First-principles data

* NaTl2InBr4 (P2/m): r²SCAN with spin–orbit coupling energy separation of the spin-split valence bands 0.00 meV, valence-band spin-splitting constant 0.00 eV Å, spin-orbit-induced spin splitting in the conduction band 0.00 meV, coefficient α of the linear-in-k spin splitting in the conduction band 0.00 eV Å
* barium metasilicate (P21/c): r²SCAN with spin–orbit coupling energy separation of the spin-split valence bands 0.00 meV, valence-band spin-splitting constant 0.00 eV Å, spin-orbit-induced spin splitting in the conduction band 0.00 meV, coefficient α of the linear-in-k spin splitting in the conduction band 0.00 eV Å
* C12H23BrO3 (P-1): r²SCAN with spin–orbit coupling energy separation of the spin-split valence bands 0.00 meV, valence-band spin-splitting constant 0.00 eV Å, spin-orbit-induced spin splitting in the conduction band 0.00 meV, coefficient α of the linear-in-k spin splitting in the conduction band 0.00 eV Å
* BaPdO3 (P63mc): r²SCAN with spin–orbit coupling energy separation of the spin-split valence bands 1 meV, spin-orbit-induced spin splitting in the conduction band 0.00 meV
* ordered Cs0.5Na0.5MgAs (P4mm): r²SCAN with spin–orbit coupling energy separation of the spin-split valence bands 0.00 meV, spin-orbit-induced spin splitting in the conduction band 0.00 meV
* C9H7FO (P-1): r²SCAN with spin–orbit coupling energy separation of the spin-split valence bands 0.00 meV, valence-band spin-splitting constant 0.00 eV Å, spin-orbit-induced spin splitting in the conduction band 0.00 meV, coefficient α of the linear-in-k spin splitting in the conduction band 0.00 eV Å
* BaYAuS3 (Cmcm): r²SCAN with spin–orbit coupling energy separation of the spin-split valence bands 0.00 meV, valence-band spin-splitting constant 0.00 eV Å, spin-orbit-induced spin splitting in the conduction band 0.00 meV, coefficient α of the linear-in-k spin splitting in the conduction band 0.00 eV Å
* RbAu3S2 (P-3m1): r²SCAN with spin–orbit coupling energy separation of the spin-split valence bands 0.00 meV, valence-band spin-splitting constant 0.00 eV Å, spin-orbit-induced spin splitting in the conduction band 0.00 meV, coefficient α of the linear-in-k spin splitting in the conduction band 0.00 eV Å
* S2O5F2 (P-421c): r²SCAN with spin–orbit coupling energy separation of the spin-split valence bands 0.00 meV, spin-orbit-induced spin splitting in the conduction band 0.00 meV
* LaAtBr2 (P21/m): r²SCAN with spin–orbit coupling energy separation of the spin-split valence bands 0.00 meV, valence-band spin-splitting constant 0.00 eV Å, spin-orbit-induced spin splitting in the conduction band 0.00 meV, coefficient α of the linear-in-k spin splitting in the conduction band 0.00 eV Å
* CdSb2 (I4122): r²SCAN with spin–orbit coupling energy separation of the spin-split valence bands 2 meV, valence-band spin-splitting constant 0.24 eV Å, spin-orbit-induced spin splitting in the conduction band 2 meV, coefficient α of the linear-in-k spin splitting in the conduction band 0.30 eV Å
* Li2TlBr3 (P-4m2): r²SCAN with spin–orbit coupling energy separation of the spin-split valence bands 64 meV, spin-orbit-induced spin splitting in the conduction band 7 meV, coefficient α of the linear-in-k spin splitting in the conduction band 0.16 eV Å
* orpiment (As2S3) (P21/c): r²SCAN with spin–orbit coupling energy separation of the spin-split valence bands 0.00 meV, valence-band spin-splitting constant 0.00 eV Å, spin-orbit-induced spin splitting in the conduction band 0.00 meV, coefficient α of the linear-in-k spin splitting in the conduction band 0.00 eV Å
* cadmium diarsenide (Pna21): r²SCAN with spin–orbit coupling energy separation of the spin-split valence bands 0.00 meV, spin-orbit-induced spin splitting in the conduction band 0.00 meV
* C14H10F2N2 (P21/c): r²SCAN with spin–orbit coupling energy separation of the spin-split valence bands 0.00 meV, valence-band spin-splitting constant 0.00 eV Å, spin-orbit-induced spin splitting in the conduction band 0.00 meV, coefficient α of the linear-in-k spin splitting in the conduction band 0.00 eV Å
* monoclinic yttrium oxytungstate: r²SCAN with spin–orbit coupling energy separation of the spin-split valence bands 0.00 meV, valence-band spin-splitting constant 0.00 eV Å, spin-orbit-induced spin splitting in the conduction band 0.00 meV, coefficient α of the linear-in-k spin splitting in the conduction band 0.00 eV Å
* calcium selenate (P21/c): r²SCAN with spin–orbit coupling energy separation of the spin-split valence bands 0.00 meV, valence-band spin-splitting constant 0.00 eV Å, spin-orbit-induced spin splitting in the conduction band 0.00 meV, coefficient α of the linear-in-k spin splitting in the conduction band 0.00 eV Å
* ordered Rb0.75K0.25F (Pm-3m): r²SCAN with spin–orbit coupling energy separation of the spin-split valence bands 0.00 meV, valence-band spin-splitting constant 0.00 eV Å, spin-orbit-induced spin splitting in the conduction band 0.00 meV, coefficient α of the linear-in-k spin splitting in the conduction band 0.00 eV Å
* Rb4Ba2SnP4 (Cc): r²SCAN with spin–orbit coupling energy separation of the spin-split valence bands 0.00 meV, spin-orbit-induced spin splitting in the conduction band 0.00 meV
* zero-dimensional perovskite tetracesium lead hexabromide: r²SCAN with spin–orbit coupling energy separation of the spin-split valence bands 0.00 meV, valence-band spin-splitting constant 0.00 eV Å, spin-orbit-induced spin splitting in the conduction band 0.00 meV, coefficient α of the linear-in-k spin splitting in the conduction band 0.00 eV Å
* RbAcHgO3 (P21/m): r²SCAN with spin–orbit coupling energy separation of the spin-split valence bands 0.00 meV, valence-band spin-splitting constant 0.00 eV Å, spin-orbit-induced spin splitting in the conduction band 0.00 meV, coefficient α of the linear-in-k spin splitting in the conduction band 0.00 eV Å
* Na5TaS4Br2 (Amm2): r²SCAN with spin–orbit coupling energy separation of the spin-split valence bands 0.00 meV, spin-orbit-induced spin splitting in the conduction band 10 meV, coefficient α of the linear-in-k spin splitting in the conduction band 0.15 eV Å
* oxonium hydrogen sulfate (P21/c): r²SCAN with spin–orbit coupling energy separation of the spin-split valence bands 0.00 meV, valence-band spin-splitting constant 0.00 eV Å, spin-orbit-induced spin splitting in the conduction band 0.00 meV, coefficient α of the linear-in-k spin splitting in the conduction band 0.00 eV Å
* C10H3Cl6NO (P21): r²SCAN with spin–orbit coupling energy separation of the spin-split valence bands 0.00 meV, spin-orbit-induced spin splitting in the conduction band 0.00 meV
* MgZn2CrN4 (Pmn21): r²SCAN with spin–orbit coupling energy separation of the spin-split valence bands 0.00 meV, spin-orbit-induced spin splitting in the conduction band 0.00 meV
* zirconium oxide (Pnma): r²SCAN with spin–orbit coupling energy separation of the spin-split valence bands 0.00 meV, valence-band spin-splitting constant 0.00 eV Å, spin-orbit-induced spin splitting in the conduction band 0.00 meV, coefficient α of the linear-in-k spin splitting in the conduction band 0.00 eV Å
* LaCuZr2N4 (Cmcm): r²SCAN with spin–orbit coupling energy separation of the spin-split valence bands 0.00 meV, valence-band spin-splitting constant 0.00 eV Å, spin-orbit-induced spin splitting in the conduction band 0.00 meV, coefficient α of the linear-in-k spin splitting in the conduction band 0.00 eV Å
* Na8OBr3Cl3 (R-3m): r²SCAN with spin–orbit coupling energy separation of the spin-split valence bands 0.00 meV, valence-band spin-splitting constant 0.00 eV Å, spin-orbit-induced spin splitting in the conduction band 0.00 meV, coefficient α of the linear-in-k spin splitting in the conduction band 0.00 eV Å
* ordered RbI0.75Br0.25 (Cmmm): r²SCAN with spin–orbit coupling energy separation of the spin-split valence bands 0.00 meV, valence-band spin-splitting constant 0.00 eV Å, spin-orbit-induced spin splitting in the conduction band 0.00 meV, coefficient α of the linear-in-k spin splitting in the conduction band 0.00 eV Å
* CaBeNbN3 (P21/m): r²SCAN with spin–orbit coupling energy separation of the spin-split valence bands 0.00 meV, valence-band spin-splitting constant 0.00 eV Å, spin-orbit-induced spin splitting in the conduction band 0.00 meV, coefficient α of the linear-in-k spin splitting in the conduction band 0.00 eV Å
* lithium hexafluoroantimonate(V) (R-3): r²SCAN with spin–orbit coupling energy separation of the spin-split valence bands 0.00 meV, valence-band spin-splitting constant 0.00 eV Å, spin-orbit-induced spin splitting in the conduction band 0.00 meV, coefficient α of the linear-in-k spin splitting in the conduction band 0.00 eV Å
* CaAsF5 (P21/c): r²SCAN with spin–orbit coupling energy separation of the spin-split valence bands 0.00 meV, valence-band spin-splitting constant 0.00 eV Å, spin-orbit-induced spin splitting in the conduction band 0.00 meV, coefficient α of the linear-in-k spin splitting in the conduction band 0.00 eV Å